HfZrAsP in R3m | DFT-HSE06 | calculated bandgap 0.00 eV
Y5TiN6 in C2/m | HISS+SOC | calculated bandgap 0.00 eV